FrLiPbO3 in P21/m was studied in HSE, where its calculated E_gap equals 2.55 eV. Within r²SCAN, La₂Pt₃AgSn₄ intermetallic in P4̄m2 is found to have an electron occupation of the 5d subshell per lanthanum atom of 2.1, an EF-referenced center of mass of the occupied La 5d partial DOS of -2.30 eV, an electron occupation of the 4f subshell per lanthanum atom of 0.2, an EF-referenced center of mass of the occupied La 4f partial DOS of -1.70 eV, an electron occupation of the 5d subshell per platinum atom of 9.0 and an EF-referenced center of mass of the occupied Pt 5d partial DOS of -3.56 eV.